Simulation summary

[r2SCAN] KMgP3O9 in R3: density = 2.38 g/cm³, energy above competing phases = -16 meV/atom, cohesive energy = 5.29 eV/atom
[r2SCAN] CsCl-type YIn: density = 6.39 g/cm³, energy above competing phases = 17 meV/atom, cohesive energy = 3.86 eV/atom, states at Fermi level = 0.46 per eV per atom